Computed values

zinc-blende MgO, neutral O self-interstitial (O_i), supercell of 32 atoms, under oxygen-rich conditions by PBE -> formation energy E_f 1.43 eV
MoAl12 in Im-3, No. 204, neutral vacant Al site (Va_Al), supercell of 26 atoms, under aluminum-rich conditions by PBEsol -> formation energy E_f 1.77 eV
Ge3Si3N8 in P-6, No. 174, neutral Ge self-interstitial (Ge_i), 28-atom supercell, referenced to the pure elements by PET-OMat-S (machine-learned potential) -> formation energy E_f 4.88 eV
LiAg in P3m1, No. 156, neutral vacant Ag site (Va_Ag) (site 1 of 2), supercell of 36 atoms, under silver-rich conditions by PBE -> formation energy E_f 0.93 eV
Cu4TiP2As2 in P4/mmm, No. 123, neutral vacant Ti site (Va_Ti), 36-atom supercell, referenced to the pure elements by optB88-vdW (remark: doubtful: it includes the strain energy of another functional's geometry) -> formation energy E_f 2.84 eV
Zn2SSe in P3m1, No. 156, neutral vacant Zn site (Va_Zn) (next to 3 S and 1 Se), 36-atom supercell, referenced to the pure elements by PBE+D3(BJ) (remark: doubtful: it includes the strain energy of another functional's geometry) -> formation energy E_f 3.40 eV
Ta2NbWAl12 in Pmmm, neutral W-on-Ta antisite, 32-atom cell, from the pure elements by MACE-MPA-0 (machine-learned potential) -> formation energy E_f 0.66 eV
wurtzite MgTe, neutral Te self-interstitial (Te_i), supercell of 36 atoms, under magnesium-rich conditions by PBEsol+D3 (remark: doubtful: it includes the strain energy of another functional's geometry) -> formation energy E_f 2.63 eV
tetragonal SiS2, neutral S-on-Si antisite (S_Si), supercell of 24 atoms, under silicon-rich conditions by revTPSS (remark: doubtful: it includes the strain energy of another functional's geometry) -> formation energy E_f 5.47 eV
Zr6AlSiC4 in P-6m2, neutral Zr vacancy (site 2 of 3), 36-atom cell, from the pure elements by PET-OMat-S (machine-learned potential) -> formation energy E_f 4.70 eV
HfZrTi2O8 in Pm, No. 6, neutral vacant O site (Va_O) (site 3 of 8), 24-atom supercell, referenced to the pure elements by MACE-MPA-0 (machine-learned potential) (remark: doubtful) -> formation energy E_f 5.54 eV
HfZrO4 in P-421m, No. 113, neutral vacant Zr site (Va_Zr), 24-atom supercell, referenced to the pure elements by PET-OMat-S (machine-learned potential) -> formation energy E_f 16.60 eV
WMoS3Se in Cm, No. 8, neutral vacant Se site (Va_Se), 36-atom supercell, referenced to the pure elements by PBE (remark: doubtful: it includes the strain energy of another functional's geometry) -> formation energy E_f 2.09 eV
Mg3Sb2 in P-3m1, neutral Cu interstitial, 30-atom cell, Sb-rich by MACE-MPA-0 (machine-learned potential) -> formation energy E_f 0.59 eV
Ga3Al2As5 in R3m, neutral Ga vacancy (site 2 of 3), 40-atom cell, from the pure elements by PBEsol+D3 (remark: doubtful: it includes the strain energy of another functional's geometry) -> formation energy E_f 3.57 eV
Hf3CN2 in P21/m, No. 11, neutral C self-interstitial (C_i), 24-atom supercell, referenced to the pure elements by MACE-MPA-0 (machine-learned potential) -> formation energy E_f 4.17 eV
Bi4Se3Te3 in Cm, No. 8, neutral Te-on-Bi antisite (Te_Bi) (site 3 of 4), 30-atom supercell, referenced to the pure elements by PET-OMat-S+D3(BJ) (machine-learned potential) -> formation energy E_f 1.11 eV
hcp Ir in P63/mmc, neutral Ir interstitial, 36-atom cell, from the pure elements by PET-OMat-S (machine-learned potential) -> formation energy E_f 8.93 eV
spinel CoGa2O4, neutral Li interstitial (Li_i), 28-atom supercell, referenced to the pure elements by PBE -> formation energy E_f 0.12 eV
4H-Ge in P63/mmc, No. 194, neutral Ge self-interstitial (Ge_i), 32-atom supercell, referenced to the pure elements by PBEsol (remark: doubtful: it includes the strain energy of another functional's geometry) -> formation energy E_f 2.11 eV
MoN in P63/mmc, No. 194, neutral H interstitial (H_i), supercell of 32 atoms, under molybdenum-rich conditions by vdW-DF-cx (remark: doubtful: it includes the strain energy of another functional's geometry) -> formation energy E_f 1.60 eV
YMnCo in Imma, No. 74, neutral vacant Co site (Va_Co), 36-atom supercell, referenced to the pure elements by MACE-MPA-0 (machine-learned potential) -> formation energy E_f 1.87 eV
Ti2HfCN2 in I4/mmm, No. 139, neutral vacant Ti site (Va_Ti), 30-atom supercell, referenced to the pure elements by r²SCAN -> formation energy E_f 3.62 eV
LaY2ScO6 in R3, No. 146, neutral Y-on-La antisite (Y_La), 40-atom supercell, referenced to the pure elements by MS2 (remark: doubtful: it includes the strain energy of another functional's geometry) -> formation energy E_f -0.14 eV